2H-WSe2 (P63/mmc), +3% shear strain between [11-20] and [0001]
functional: PET-OMAD-S+D3(BJ) (machine-learned potential)
lowest ω_opt(Γ) (< 0 if imaginary): 26.56 cm^-1

CdSn3O4 (Amm2), +2% biaxial strain in the (001) plane, other dimensions held
functional: r2SCAN+D3(BJ)
lowest ω_opt(Γ) (< 0 if imaginary): 74.64 cm^-1

Y2ZnNi3 (R-3m)
functional: PET-OMat-S (machine-learned potential)
lowest ω_opt(Γ) (< 0 if imaginary): 84.02 cm^-1

SrRh2B2N (I4/mmm), at 5 GPa
functional: PBEsol
lowest ω_opt(Γ) (< 0 if imaginary): 133.0 cm^-1

Ruddlesden-Popper dibarium stannate (I4/mmm), +3% shear strain between [001] and [100]
functional: HSE06
lowest ω_opt(Γ) (< 0 if imaginary): 87.15 cm^-1

LiTlZrF6 (P312)
functional: PBEsol
lowest ω_opt(Γ) (< 0 if imaginary): 48.14 cm^-1

indium pyrosilicate (C2/m), -2% uniaxial strain along [001]
functional: PBEsol
lowest ω_opt(Γ) (< 0 if imaginary): 104.7 cm^-1

Al2PAsO8 (Cmmm), +1.2% shear strain between [001] and [100]
functional: PET-MAD-S 1.6 (machine-learned potential)
lowest ω_opt(Γ) (< 0 if imaginary): 196.6 cm^-1

InGa2BP4 (R3m), +1% biaxial strain in the (0001) plane, other dimensions held
functional: PBEsol
lowest ω_opt(Γ) (< 0 if imaginary): 51.28 cm^-1

WIn2SbO8 (Cmmm)
functional: PBEsol
lowest ω_opt(Γ) (< 0 if imaginary): 92.49 cm^-1

Ba2LaNbO6 (C2/m), +1% uniaxial strain along [100]
functional: PET-MAD-S 1.6 (machine-learned potential)
lowest ω_opt(Γ) (< 0 if imaginary): 49.42 cm^-1

Y4Te3SeS3 (C2)
functional: r2SCAN
lowest ω_opt(Γ) (< 0 if imaginary): 13.93 cm^-1
relative permittivity ε_r (electronic contribution, averaged over directions): 7.460
long-wavelength index of refraction (isotropic average): 2.731

Mg2LaAs2 (P-3m1)
functional: r2SCAN
lowest ω_opt(Γ) (< 0 if imaginary): 121.1 cm^-1

Ga4NP3 (Pmm2)
functional: HSEsol
lowest ω_opt(Γ) (< 0 if imaginary): 95.85 cm^-1

SrSi2-type barium silicide
functional: vdW-DF3-opt2
lowest ω_opt(Γ) (< 0 if imaginary): 56.12 cm^-1

perovskite strontium ferrate(IV), +1.5% biaxial strain in the (110) plane
functional: HSE06
lowest ω_opt(Γ) (< 0 if imaginary): 142.0 cm^-1

rubidium magnesium trichloride (Pm-3m), +0.5% biaxial strain in the (110) plane
functional: r2SCAN
lowest ω_opt(Γ) (< 0 if imaginary): 70.83 cm^-1
relative permittivity ε_r (electronic contribution, averaged over directions): 2.700
long-wavelength index of refraction (isotropic average): 1.643

B5N4P (Imm2)
functional: r2SCAN
lowest ω_opt(Γ) (< 0 if imaginary): 318.0 cm^-1

ZrTi4VN6 (R3)
functional: PET-OMat-S (machine-learned potential)
lowest ω_opt(Γ) (< 0 if imaginary): 174.0 cm^-1

InGaAl2N4 (R-3m), -1% uniaxial strain along [0001]
functional: r2SCAN
lowest ω_opt(Γ) (< 0 if imaginary): 123.0 cm^-1
lattice thermal conductivity (κ_xx + κ_yy + κ_zz)/3 at 300 K: 11.73 W/(m·K)
κ_L perpendicular to c at 300 K: 12.77 W/(m·K)
lattice thermal conductivity parallel to c (300 K): 9.666 W/(m·K)
average lattice thermal conductivity of the isotopically pure crystal at 300 K: 11.77 W/(m·K)

InVO4 (Cmcm), +1.6% uniaxial strain along [100], other dimensions held
functional: PBEsol
lowest ω_opt(Γ) (< 0 if imaginary): 102.0 cm^-1
relative permittivity ε_r (electronic contribution, averaged over directions): 4.164
long-wavelength index of refraction (isotropic average): 2.041

LaTiPt2Zn (I-4m2), +1.5% biaxial strain in the (100) plane
functional: PBEsol
lowest ω_opt(Γ) (< 0 if imaginary): 76.94 cm^-1

CdZnGeS4 (I-4)
functional: r2SCAN
lowest ω_opt(Γ) (< 0 if imaginary): 77.15 cm^-1
relative permittivity ε_r (electronic contribution, averaged over directions): 5.636
long-wavelength index of refraction (isotropic average): 2.374
extraordinary minus ordinary refractive index: -0.018

HfTiInN (P-3m1)
functional: MACE-MPA-0 (machine-learned potential)
lowest ω_opt(Γ) (< 0 if imaginary): 54.06 cm^-1